First-principles data

| Crystal | Case | Method | Remark | O 1s binding energy shift without final-state effects, relative to the O average in the defect-free film [eV] | Initial-state ΔBE(O 1s) vs. the same atom without the defect [eV] |
|---|---|---|---|---|---|
| low-density amorphous InGaZnO4 (4.75 g/cm³) | O atom (neighbours Zn at 1.94 Å (which has 4 O), In at 2.05 Å (4 O), In at 2.14 Å (5 O); 2.69 Å from the defect) at an O vacancy holding one H (charge +1; as H on metal; the missing O was bonded to 3 In; nearest metals In at 2.0 Å, In at 2.2 Å, In at 2.3 Å, Ga at 3.2 Å and Zn at 3.6 Å) | DFT (r2SCAN) | not checked against measurements; a learned potential made the glass; without the cell's charged background, about 0.2 eV higher per unit of positive charge; with the core hole its sign may differ | 0.18 | 0.51 |